Computed values

* Ca₈P₅Cl (I-4, tetragonal): DFT (r2SCAN) r2SCAN gap without SOC 1.98 eV
* Ca₂LaZn₂In₂ (R-3m, rhombohedral): DFT (r2SCAN) Ca 3d partial density of states at the Fermi level per eV per Ca atom 0.35, La 5d partial density of states at the Fermi level per eV per La atom 0.91, La 4f partial density of states at the Fermi level per eV per La atom 0.068, Zn 3d partial density of states at the Fermi level per eV per Zn atom 0.007, In 5s partial density of states at the Fermi level per eV per In atom 0.007, In 5p partial density of states at the Fermi level per eV per In atom 0.22
* Co₄SbAs₃ (Pm, monoclinic): DFT (r2SCAN) density of states at the Fermi energy including spin-orbit interaction 0.49 per eV per atom
* Ba₂Zn(P₃O₉)₂(O₂)₅ (C2/c, monoclinic): DFT (r2SCAN) energy above hull (E_hull) 89 meV/atom, cohesion energy 4.64 eV atom⁻¹, density 2.46 g cm⁻³
* Cu₁₂Mo₃O₁₆(SO₄)₅ (Pm, monoclinic): DFT (r2SCAN) hole effective mass along the b axis 1.2 m_e
* rhodium disulfide (Pa-3, cubic): hybrid DFT (HSE06) calculated band-gap energy 0.0 eV
* Y₃Mn₂C₆ (P6₃/m, hexagonal): DFT (r2SCAN) Curie temp. 761 K, magnetic ordering temperature in the mean-field approximation 1130 K, paramagnetic Curie–Weiss temperature 1100 K, energy span of the magnon dispersion 538 meV
* MoIr (P4/mmm, tetragonal): DFT (r2SCAN) ΔH_f -0.3 eV atom⁻¹
* CeCrN₂H (P4/mmm, tetragonal): DFT (r2SCAN) splitting between the top valence band and the next same-spin band 0.51 eV
* C₈H₄FN₃O₃ (P-1, triclinic): r²SCAN+rVV10 N 2p orbital occupancy per atom 3.0, centroid of the occupied N 2p PDOS (E_VBM = 0) -5.44 eV, F 2p orbital occupancy per atom 5.3, centroid of the occupied F 2p PDOS (E_VBM = 0) -6.04 eV
* Cs₂TlV₃F₁₂ (P-1, triclinic): r²SCAN+U calculated band-gap energy 1.6 eV
* PdInSn₂ (P2₁/m, monoclinic): DFT (r2SCAN) Pd 4d partial density of states at the Fermi level per eV per Pd atom 0.24, In 5s partial density of states at the Fermi level per eV per In atom 0.14, In 5p partial density of states at the Fermi level per eV per In atom 0.33, Sn 5s partial density of states at the Fermi level per eV per Sn atom 0.12, Sn 5p partial density of states at the Fermi level per eV per Sn atom 0.29
* SrCoIrP₂ (I-4m2, tetragonal): DFT (r2SCAN) real part ε_1 of the complex permittivity for 633 nm light 0.69, Im(ε) at 633 nm 13
* NaCu₂TeCl₈ (P-1, triclinic): r²SCAN+rVV10 N_v at room temperature 5.1e+19 per cm³, splitting between the top valence band and the next same-spin band 0.28 eV, depth of the opposite-spin valence-band top below the VBM 0.37 eV
* Sr₁₀O(PO₄)₆ (P3, trigonal): DFT (r2SCAN) P 3p orbital occupancy per atom 1.0, centroid of the occupied P 3p PDOS (E_VBM = 0) -6.10 eV, O 2p orbital occupancy per atom 5.1, centroid of the occupied O 2p PDOS (E_VBM = 0) -3.68 eV
* niobium oxynitride (Fdd2, orthorhombic): DFT (r2SCAN) second-order elastic constant C11 313 GPa, second-order elastic constant C12 150 GPa, second-order elastic constant C13 223 GPa, second-order elastic constant C22 394 GPa, second-order elastic constant C23 160 GPa, second-order elastic constant C33 436 GPa
* Sr₂NiPd₄As₃ (P-4m2, tetragonal): DFT (r2SCAN) As 4p orbital occupancy per atom 3.9, arsenic 4p band centre (filled states only, Fermi level at zero) -3.60 eV
* Rb2LiGaCl6 (P-3m1): r²SCAN+rVV10 calculated band-gap energy 3.8 eV
* SrCaAg₂ (P4/mmm, tetragonal): DFT (r2SCAN) ΔH_f -0.2 eV atom⁻¹
* K3AgMo2O8 (P-3m1): DFT (r2SCAN) conduction-band effective mass parallel to the ab plane 4.7 m_e, electron mass parallel to the c-axis 14 m_e
* C₁₆H₁₀N₄O₈Zn₂ (P2₁/c, monoclinic): r²SCAN+rVV10 V_zz at the Zn nucleus -2.98 ×10²¹ V/m², asymmetry parameter of the electric field gradient at Zn 0.56, magnitude of C_Q(Zn) 8.78 MHz, highest pure quadrupole resonance frequency of zinc 2.50 MHz
* Y2Mn3RuSi4 (P-4m2): DFT (r2SCAN) B_0 116 GPa
* NpAmO₅ (C2/c, monoclinic): DFT (r2SCAN) closest Np–O contact distance 1.99 Å, closest Am–O contact distance 2.12 Å
* VCr₃ (Fm-3m, cubic): r²SCAN+SOC total spin magnetisation (μ₀M_spin) 0.13 T